Computed values

At the r²SCAN level, LaPdAs (P63/mmc, No. 194) (remark: doubtful: the average over energy may be far from the value at the Fermi level itself, and can even change the other way) shows a density of states within about 0.4 eV of the Fermi level of 0.378 states/eV per atom.
According to r²SCAN, Lu_Ca in CaHfSiO5 (C2/c, No. 15) (with 25% lutetium) (remark: doubtful: the moment doesn't fit the electron count, so bands are partly filled on this k-mesh) has a computed widest gap near the Fermi level of 5.326 eV and a computed gap between filled and empty levels of 0.000 eV.
According to r²SCAN, Sb_Se in HfSeH2 (R3m, No. 160) (1 of 16 replaced) (remark: doubtful) has a substitution energy of 2.87 eV.
According to PBEsol, Va_P^{0} (site 1 of 2) in Al3PAsSb (P1, No. 1) (relative to the pure elements, supercell of 48 atoms) has a defect formation energy of 3.89 eV.